optB88-vdW on rev-vdW-DF2 geometries gives an ordered monolayer of the alcohol C18H38O (R-OH → RO* + ½ H2, R = octadecyl) on bare Ir(111) substrate (5.24 molecules per nm², 1 per cell) (remark: not checked against measurements; noisy by about 0.05 eV) a work function of the bare surface of 5.77 eV.

r2SCAN+rVV10 on rev-vdW-DF2 geometries predicts that an ordered monolayer of the amine C10H6F17N (R-NH2 → RNH2*, R = 1H,1H,2H,2H-perfluorodecyl) on bare Al(111) (2.9 molecules per nm², 1 per cell) (remark: not checked against measurements) has a work function of the bare surface of 4.13 eV.